{"formula": "orthorhombic CoRh5", "sg": "Pmmm, #47", "xc": "r²SCAN", "E_form [eV per atom]": 0.0}
{"formula": "monoclinic Ti4C2O", "sg": "C2/m, #12", "xc": "r²SCAN", "E_form [eV per atom]": -1.4}